Formula & Symmetry & System & Method & Remark & Result \\
\hline
single Ru adatom on one layer of pseudomorphic Co on Cu(111) & - & - & transition-state theory on r2SCAN+rVV10 with PBEsol's prefactor & not checked against measurements; the search for paths was incomplete; the added element's arrangement is assumed; only a scale, as the barrier is under 3 kT & hopping rate per path in the easiest direction at 25 °C 3.8e+11 s⁻¹; hopping rate per path in the easiest direction at 100 °C 5.4e+11 s⁻¹; hopping rate per path in the easiest direction at 250 °C 8e+11 s⁻¹; hopping rate per path in the easiest direction at 400 °C 1e+12 s⁻¹ \\
exchange reaction RhCl(CO)2(g) + Si2H6(g) → RhH(CO)2(g) + SiH3SiH2Cl(g) & - & - & r2SCAN-D4//ωB97X-D3(BJ) & not checked against measurements; one step's saddle wasn't found in DFT & ΔH_TS (298 K, singlet, step 2 of 2, vs. separated reactants) -59.0 kJ mol⁻¹ \\
monoclinic ZrO2 & No. 14 & osmium replacing zirconium, total spin moment of 1 μB in the -3 charge state and 0 μB in the -4 charge state, with a metastable structure in the -4 charge state & r2SCAN meta-GGA & one charge is never the lowest (negative U); it has rearranged away from the named sites; one charge would lose its carrier to a band; such energies were too low in their lab check & vertical photoionization energy for electron emission from charge state -4 0.64 eV \\
amorphous In-Ga-Zn-O (In:Ga:Zn = 2:1:1) & - & O atom (bonded to 1 In, 1 Ga and 2 Zn at 1.88 to 2.15 Å), defect-free quenched configuration #7 & HSE06 on r2SCAN geometries & such values missed their lab check; a learned potential made the glass & C_Q(¹⁷O) -2.70 MHz \\
near-interface V_N in a SiO2/Si3N4 stack & - & distance to interface 2 = 0.3 Å, in a-Si3N4, Si coordination number 3 & HISS & one site in one model; the same calculation in HSE06 missed its lab check & effective U for charge state 0 -1.35 eV \\
amorphous Ga-Zn oxide (Ga:Zn = 1:1) & - & Ga atom (bonded to 4 O; 3.86 Å from the defect) at interstitial H (charge -1; as a hydroxyl; nearest metals Ga at 2.4 Å, Zn at 2.4 Å, Zn at 2.7 Å, Zn at 3.1 Å and Zn at 3.2 Å) & r2SCAN meta-GGA & such values missed their lab check; a learned potential made the glass; metals trap two of the electrons, and in HSE06 such forms are almost never as stable as charge +1; includes a lasting rearrangement of the glass & ⁷¹Ga quadrupolar coupling constant C_Q 13.0 MHz; electric field gradient asymmetry parameter 0.82 \\
bare C54-TiSi2(001) & - & tricarbonyl(trimethylenemethane)ruthenium adsorbed on a full inhibitor layer of butylphosphonic acid (bound by BuPO3H2 → PC4H10O3* + H*; 3.8 per nm²), less one molecule per cell,, 1.57 nm² cell & r2SCAN+rVV10 & not checked against measurements; the slab has a lower form & non-dissociative adsorption energy (negative if bound) -0.80 eV \\
gaseous AlCl2(NEtMe) & - & name: dichloro(ethylmethylamido)aluminium & ωB97M-V without VV10//ωB97X-D3(BJ) & - & permanent electric dipole moment 2.34 D \\
bare W(110) slab & - & C atom (in C3H7Si; bonded to 3 H and C) of reacted Si(nPr)Cl3 (split into C3H7Si (on W) and 3 × Cl (on W)), θ = 0.88 nm⁻² & r2SCAN+rVV10 & other products may be lower & interatomic distance between bonded C and H atoms 1.09 angstrom; C–C bond length 1.52 angstrom; height above the topmost non-hydrogen atom of the adsorbate-free surface 4.1 angstrom \\
1,3-CHD/Ru(10-15) & - & 1.35 nm² cell, chd: 1,3-cyclohexadiene & r2SCAN+rVV10//rev-vdW-DF2 & not checked against measurements; a forced packing, past saturation & ΔE_ads per adsorbate (mean, 3.7 nm^-2, negative = exothermic) -2.09 eV \\
interstitial H near the interface of amorphous Al2O3 on β-Ga2O3(-201) & - & 0.0 Å into the β-Ga2O3 from interface 2, bonded to 1 O at charge +1, bonded to 1 Ga at charge -1 & HSE06 hybrid DFT & one site in one model; the H stays a proton, with its electrons on the stack's own atoms; this method missed its lab check & isotropic hyperfine coupling constant A_iso of the 69Ga nucleus with the most spin density, charge state 0 5132.7 MHz \\
*CH3C(CH2)NCCH → *CH3C(CH)NCCH + *H on the Co/Si-terminated CoSi(100) facet & - & - & optB88-vdW//rev-vdW-DF2 & not checked against measurements & energy change of the surface reaction, each species adsorbed on its own 0.19 eV \\